DFT results

DFT (r2SCAN) predicts that Co$_{57}$P$_{25}$Ta$_{18}$ glass (remark: a learned potential made the glass) has a harmonic c$_V$ at 500 K of 0.324 J/g·K and a harmonic c$_V$ at 600 K of 0.328 J/g·K.

r²SCAN+rVV10 gives amorphous Al$_{0.54}$K$_{0.25}$Si$_{0.16}$Sr$_{0.05}$O$_{1.305}$ (remark: a learned potential made the glass) a harmonic c$_V$ at 100 K of 0.307 J/g·K, a harmonic c$_V$ at 150 K of 0.445 J/g·K, a harmonic c$_V$ at 200 K of 0.558 J/g·K, a harmonic c$_V$ at 250 K of 0.650 J/g·K, a harmonic c$_V$ at room temperature of 0.724 J/g·K and a harmonic c$_V$ at 400 K of 0.829 J/g·K.

r²SCAN+rVV10 gives amorphous Si58Ge30Zr12 oxide (remark: a learned potential made the glass; the cells have voids) a harmonic c$_V$ at 500 K of 0.752 J/g·K and a harmonic c$_V$ at 600 K of 0.795 J/g·K.

DFT (r2SCAN) gives B$_{13}$Fe$_{78}$Mo$_9$ glass (remark: a learned potential made the glass) a harmonic c$_V$ at 100 K of 0.225 J/g·K, a harmonic c$_V$ at 150 K of 0.313 J/g·K, a harmonic c$_V$ at 200 K of 0.362 J/g·K, a harmonic c$_V$ at 250 K of 0.391 J/g·K, a harmonic c$_V$ at room temperature of 0.409 J/g·K and a harmonic c$_V$ at 400 K of 0.430 J/g·K.

r²SCAN+rVV10 predicts that amorphous As$_{44}$Sb$_{17}$Se$_{30}$Si$_9$ (remark: a learned potential made the glass) has a harmonic c$_V$ at 500 K of 0.305 J/g·K and a harmonic c$_V$ at 600 K of 0.307 J/g·K.

r²SCAN+rVV10 predicts that amorphous Ge$_{16}$Sb$_{13}$Se$_{71}$ (remark: a learned potential made the glass) has a harmonic c$_V$ at 500 K of 0.293 J/g·K and a harmonic c$_V$ at 600 K of 0.295 J/g·K.

r²SCAN+rVV10 gives amorphous Nb$_{0.38}$Ti$_{0.28}$W$_{0.18}$Zr$_{0.16}$O$_{2.37}$ (remark: a learned potential made the glass) a harmonic c$_V$ at 100 K of 0.190 J/g·K, a harmonic c$_V$ at 150 K of 0.287 J/g·K, a harmonic c$_V$ at 200 K of 0.361 J/g·K, a harmonic c$_V$ at 250 K of 0.417 J/g·K, a harmonic c$_V$ at room temperature of 0.460 J/g·K and a harmonic c$_V$ at 400 K of 0.516 J/g·K.

r²SCAN+rVV10 predicts that amorphous As$_{30}$Ge$_{37}$S$_{33}$ (remark: a learned potential made the glass) has a harmonic c$_V$ at 100 K of 0.245 J/g·K, a harmonic c$_V$ at 150 K of 0.313 J/g·K, a harmonic c$_V$ at 200 K of 0.350 J/g·K, a harmonic c$_V$ at 250 K of 0.371 J/g·K, a harmonic c$_V$ at room temperature of 0.383 J/g·K and a harmonic c$_V$ at 400 K of 0.397 J/g·K.